Compound & Space group & Theory & Remark & Effective mass of electrons [m₀] \\
\hline
Se$_3$TeW$_2$ & Imm2, No. 44 & optB88-vdW & doubtful & 0.45 \\